First-principles data

## (11-20) wurtzite gallium(III) phosphide surface, 9.6 Å film
HSE06@PBE results
E$_{vac}$ − E$_{CBM}$: 3.63 eV
experimental value: GaP (cubic, F-43m): electron affinity = 4 eV

## beta-Y2Si2O7 (C2/m), (110) surface, 5.4 Å film
HSE06@PBE results
E$_{vac}$ − E$_{CBM}$: 2.07 eV

## SnGeSSe (R3m), (11-20) surface, 4.0 Å film
HSE06@PBE results
E$_{vac}$ − E$_{CBM}$: 3.61 eV

## (110) rock-salt zinc(II) oxide surface (Fm-3m), 10.7 Å film
PBEsol+U results
E$_{vac}$ − E$_{CBM}$: 5.28 eV
experimental value: ZnO (P63mc): electron affinity = 4.3 eV (quoted as conduction band energy)